Computed values

When rhombohedral Sn₃Pb₄Se₂Te₅ (space group R3m, No. 160) is calculated with DFT (LDA) (remark: doubtful: the cell may not be fully relaxed), the calculated Eg (direct) is 0.324 eV.
When orthorhombic Zn₅MgS₆ (space group C222, No. 21) is calculated with mBJ, the me* is 0.28 mₑ.
We ran DFT-r2SCAN on monoclinic Al₄Cu₂Co (space group C2/m, No. 12) (biaxially strained by +3% in the (001) plane, cell otherwise fixed) and found that its DOS near EF (about ±0.2 eV) is 0.502 states/eV per atom, its strain-induced change in total energy is 21.01 meV per atom and its avg. in-plane stress (+ = tension) is 7.730 GPa.
When trigonal W₂ZrTa₃C₃ (space group P3m1, No. 156) is calculated with MACE-MPA-0 (machine-learned potential) (remark: without LO-TO splitting), the highest Γ-point phonon frequency is 578 cm^-1.
We ran r2SCAN+D3(BJ) on trigonal TiZr₂S₄Se₂ (space group P3m1, No. 156) (uniaxial [112̄0] strain of +2%) and found that its V/N is 22.7 Å^3/atom.
We ran DFT-HSE06 on triclinic Al₂Ag₂STe₃ (space group P1, No. 1) (P1-type order, 42% pairs of dissimilar atoms) and found that its volumetric mass density is 5.037 g cm⁻³, its mean nearest-neighbour distance is 2.520 Å, its unit-cell edge length a is 7.286 Å, its b is 7.294 Å and its unit-cell edge length c is 8.820 Å.
We ran DFT-HSE06 on monoclinic CmS₂ (space group P2₁/m, No. 11) (uniaxial [001] strain of -0.8%) and found that its net magnetic moment μ is 0.00 μ_B/atom.
When Pb2CdSeO6 (space group Fm-3m) is calculated with DFT-PBEsol, the lowest zone-centre optic mode frequency (negative when imaginary) is -172.6 cm^-1.
We ran HSE06@PBE on tetragonal SnZrSe₂S₂ (space group P4̄, No. 81) and found that its calculated Eg is 2.06 eV.
When CS2 (space group Cmce) (+1.5% biaxial strain in the (010) plane) is calculated with HSE06+D3, the V/N is 29.9 Å^3/atom.
When moganite (SiO₂) (uniaxial [100] strain of -1.5%) is calculated with DFT-r2SCAN (remark: doubtful), the reciprocal of the direction-averaged inverse hole effective mass is 3.132 mₑ.
When rock-salt RaO is calculated with DFT-r2SCAN, the compression modulus is 68 GPa.